DFT results

When LiN3 [R-3m] is calculated with DFT-HSE06, the average volume per atom is 11 Å^3/atom.